Calculated properties

| Crystal | Space group | System | Theory | Remark | Result | experimental value |
|---|---|---|---|---|---|---|
| rutile GeO2(101) surface | - | 4.8 Å thick film | HSE06@PBE | - | electron affinity (EA) 5.0 eV | - |
| monoclinic MgSn2GeO4 | Pm, monoclinic | free-standing 2D crystal, 1-layer slab | PBEsol0 | - | calculated minimum direct energy gap 4.155 eV | - |
| orthorhombic MgZnO2 | Pmmm, orthorhombic | Au replacing Mg (site 1 of 2), 1/12 substitution | revPBE | - | M_tot per cell 1 μB; largest local spin magnetic moment μ_spin 0.449 μB | - |
| trigonal InGaSb2 | P3m1, trigonal | - | PET-OMAD-S+D3(BJ) (machine-learned potential) | - | formation energy from the elements 0.0 eV per atom | - |
| FeAsTe3 | - | free-standing 2D crystal | DFT-PBE | - | workfunction 4.7 eV | - |
| orthorhombic Ga2AlSb3 | Imm2, orthorhombic | - | optB88-vdW | doubtful: it includes the strain energy of another functional's geometry | formation energy from the elements -0.2 eV per atom | - |
| orthorhombic Al4PAs3 | Amm2, orthorhombic | Hg replacing Al (next to 2 As and 2 P), 1/32 substitution | MACE-MPA-0 (machine-learned potential) | - | substitution energy E_sub 1.7 eV | - |
| hexagonal ReSSe | P-6m2, hexagonal | - | DFT-PBE | - | density of states N(E) averaged over approximately E_F ± 0.4 eV 0.765 states/eV per atom | - |
| hexagonal CrSn2(0001) surface | P6422, hexagonal | 5.0 Å thick film | DFT-PBEsol | - | mean nearest-neighbour distance 2.816 Å; film thickness t from the outermost nuclear positions 2.775 Å; minimum distance between any two atoms 2.816 Å | - |
| Ba3SrF8 | Pm-3m | - | DFT-PBE | - | electron effective mass m* 0.66 m0 | - |
| face-centered cubic Pd | - | substitutional Ni impurity, 1/27 substitution | PET-OMat-S (machine-learned potential) | - | substitution energy E_sub 0.1 eV | - |
| m-HfO2 | - | - | DFT-PBEsol | - | formation energy from the elements -3.7 eV per atom | formation enthalpy = -1144.7 kJ/mol (monoclinic, 298 K) |
| monoclinic HfZr2Se5Te | Cm, monoclinic | - | PBE+D3(BJ) | - | mean spacing of neighbouring layers 6.176 Å | - |
| monoclinic Al4SnGeSi2O14 | Cm, monoclinic | - | DFT-PBE | - | highest phonon frequency at q = 0 for the cell used in the calculation 1103 cm-1 | - |
| LiMoC2 | R-3m | (11-20) surface, 9.2 Å film | DFT-r2SCAN | - | E_surf 1.0 J/m2 | - |
| cubic SrCaSn2O6 | Fm-3m, cubic | - | TASK | - | electron effective mass m* 0.24 m0 | - |
| orthorhombic TaWN2 | Pmm2, orthorhombic | - | WC | - | calculated band gap 0.0 eV | - |
| triclinic In4AlGaP2As4 | P1, triclinic | - | DFT-r2SCAN | - | formation energy from the elements -0.4 eV per atom | - |
| hexagonal WP | P63mc, hexagonal | - | MACE-MPA-0 (machine-learned potential) | - | formation energy from the elements 0.0 eV per atom | - |
| alpha-TiCl3 | R-3 | sheet, 3 layers | DFT (LDA) | - | net magnetic moment μ 0.3 μB/atom | - |
| CdI2-type SnSe2 | - | free-standing 2D crystal, layer count 5 | PBE+D3(BJ) | - | mean nearest-neighbour distance 2.726 Å; thickness between the outermost atoms 27.30 Å; mean spacing of neighbouring layers 6.029 Å | - |
| Ga3Al3As5Sb | P1 | neutral As vacancy (site 2 of 5), 24-atom cell | DFT-r2SCAN | - | mean outward displacement of first-shell atoms from the defect site -0.074 Å; largest atomic shift in the host crystal 0.558 Å | - |
| trigonal Sc2InN3 | P-3m1, trigonal | Ge replacing In, biaxial ε_∥ = +3% in (0001) ({111} in cubic indices), 1/4 substitution | DFT (LDA) | - | a-axis length 3.287 Å; c-axis length 7.523 Å; mean dopant-site bond length (CN = 6) 2.213 Å; lattice volume change on a per-atom basis -0.585 % | - |
| orthorhombic Cu2SO4 | Fddd, orthorhombic | free-standing 2D crystal, 1-layer slab | vdW-DF2 | - | electron affinity (EA) 3.9 eV | - |